tetragonal RuTa<sub>2</sub>O<sub>6</sub> (ruthenium tantalum oxide) (space group P4<sub>2</sub>/mnm, #136) by r2SCAN -> computed VBM–CBM gap 0.98 eV
tetragonal PtMoO<sub>4</sub> (platinum molybdenum oxide) (space group I-4, #82) by r2SCAN+U (remark: with spin-orbit coupling) -> energy relative to competing phases 94 meV per atom
hexagonal Li<sub>3</sub>Ba<sub>4</sub>CuP<sub>4</sub> (lithium barium copper phosphide) (space group P6<sub>3</sub>/mmc, #194), gap: HSE06, wavelength: 589, thickness: 500 by r2SCAN+rVV10 with independent particles and HSE06's gap, at long wavelengths -> zero-frequency IPA refractive index n(0) 2.83, independent-particle birefringence Δn in the long-wavelength limit 0.057
Mn3Ga4 (space group C2/m), (11-3) surface by r2SCAN -> γ<sub>surf</sub> 1.11 J/m2
orthorhombic NaTl<sub>11</sub>Pa<sub>4</sub>F<sub>32</sub> (sodium thallium protactinium fluoride) (space group Amm2, #38) by PBE0 -> mean atomic volume 19.4 Å³ per atom
tetragonal CsRh<sub>4</sub>GeSiAs (space group P4/nmm, #129) by r2SCAN -> energy relative to competing phases 30 meV per atom, density of states at the Fermi level 0.35 per eV per atom
rhombohedral Ba<sub>6</sub>WH<sub>6</sub>O<sub>6</sub> (space group R-3, #148) by r2SCAN+rVV10 -> electron density-of-states effective mass 1.49 m_0, DOS effective mass m<sub>d</sub>* for holes 0.85 m_0, smallest splitting between the lowest and next conduction bands near the conduction band minimum 0.64 eV, minimum directional electron effective mass 0.73 m_0, electron effective mass in the heaviest direction 0.76 m_0, energy separation between the CBM and the opposite-spin conduction band edge 0.00 eV
triclinic Cu<sub>4</sub>CdZnGe<sub>2</sub>O<sub>8</sub> (space group P1, #1) by r2SCAN -> mean atomic volume 12.1 Å³ per atom
tetragonal Ta<sub>8</sub>Nb<sub>8</sub>InSe<sub>7</sub> (tantalum niobium indium selenide) (space group P4mm, #99), (001)-oriented surface, slab: large by r2SCAN+rVV10 -> ΔE<sub>ads</sub> of hydrogen calculated with this attempt's density functional 0.01 eV, ΔE<sub>ads</sub> of nitrogen calculated with this attempt's density functional -1.82 eV, adsorption energy difference (H minus N) with the trial's exchange-correlation functional 1.83 eV
ScBC (space group P63/mmc) by r2SCAN -> net magnetic moment μ 0.00 Bohr magnetons per atom
monoclinic Ca<sub>3</sub>WO<sub>6</sub> (calcium tungsten oxide) (space group P2<sub>1</sub>/c, #14) by a fit to the RPA's screening (on r2SCAN's bands) -> screening wavenumber 1.41 Å⁻¹
Li6Pt2Cu (space group R-3m) by r2SCAN -> B<sub>0</sub> 63 GPa
triclinic Lu<sub>8</sub>Si<sub>4</sub>O<sub>19</sub>(O<sub>2</sub>) (space group P1, #1) by DD-r2SCANH with spin-orbit coupling -> bandgap difference (lowest direct − fundamental, DD-r2SCANH) 0.05 eV
post-perovskite MgSiO<sub>3</sub> by r2SCAN -> B<sub>0</sub> 225 GPa; vs experimental value: bulk modulus = 205.4 GPa (post-perovskite, zero-pressure value from equation-of-state fit to high-pressure data, laser-heated diamond anvil cell)
monoclinic K<sub>2</sub>Y<sub>4</sub>(CN<sub>2</sub>)<sub>7</sub> (space group C2/m, #12) by HSE06 -> computed minimum vertical gap between the valence and conduction bands 3.74 eV
rhombohedral Cs<sub>2</sub>Ba<sub>2</sub>SrO<sub>4</sub> (cesium barium strontium oxide) (space group R3m, #160) by HSE06 -> computed VBM–CBM gap 2.49 eV